DFT results

| crystal | symmetry | case | theory | result |
|---|---|---|---|---|
| KSr2P (0001) | R-3m, No. 166 | - | DFT-r2SCAN | specific surface energy 0.2 J/m^2 |
| CdAl2Te4 | Pmm2 | (111) surface, another cut | r2SCAN+rVV10 | specific surface energy 0.5 J/m^2 |
| fergusonite YNbO4 | - | - | HSEsol | magnetic moment per atom 0.0 μ_B/atom |
| Ni3ZnAlGe5 (101) | Immm, No. 71 | NM calculation | DFT-r2SCAN | specific surface energy 0.9 J/m^2 |
| Ti2SiO5 | I4_1/amd, No. 141 | - | DFT-HSE06 | calculated electronic band gap 2.4 eV |
| ordered AgMg2.5Cd1.5I9 | P1, No. 1 | - | r2SCAN+rVV10 | atomic volume 35 Å^3/atom |
| ordered Hf0.5Zr0.5Os | Fm-3m, No. 225 | - | r2SCAN, with independent particles | imaginary refractive index k of the film at 365 nm 3.12; Re(ñ) of the film at 365 nm 3.60 |
| Mg3GaN | Pm-3m, No. 221 | - | DFT-r2SCAN | E_form -0.5 eV per atom |
| AlMoO2(OH)2 | P2_1, No. 4 | - | r2SCAN+U | atomic volume 8 Å^3/atom |
| AuSi2P3 (010) | Cc, No. 9 | - | DFT-r2SCAN | specific surface energy 0.7 J/m^2 |
| Sn16O31 | Fmm2, No. 42 | - | DFT-r2SCAN | ρ_calc 6.85 g/cm3; energy relative to competing phases 37 meV/atom; E_coh 4.80 eV per atom |
| CaPtHf2O6 | Cmmm, No. 65 | - | r2SCAN+rVV10 | atomic volume 13 Å^3/atom |
| Sr5Ge2N6 (112) | C2/c, No. 15 | - | DFT-r2SCAN | specific surface energy 0.9 J/m^2 |
| ordered Cd0.5Zn0.5Te0.5S0.5 | P3m1, No. 156 | pair: Cd Zn | a learned potential | minimum MLIP antisite pair formation energy (cells relaxed with the MLIP, not with DFT) 0.20 eV; E(lowest other ordering) − E(crystal) from an ML potential (ML-relaxed cells without DFT relaxation, smallest cells only unless clearly negative in another) 36 meV/atom |
| BaAgSeF | P4/nmm, No. 129 | - | DFT-r2SCAN | bulk modulus 53 GPa |
| Au4Be3 | I4/mmm, No. 139 | spin-orbit: if heavy | Eliashberg theory (on r2SCAN's linear response, with PBEsol's spin-orbit correction) | r2SCAN superconducting coherence length in the clean limit, including any spin-orbit correction 401 nm; spread of the SC gap Δ(k) over the FS (r2SCAN, incl. any SOC correction) 34 %; λ⟨ω²⟩ (r2SCAN, with any SOC correction) 300 meV² |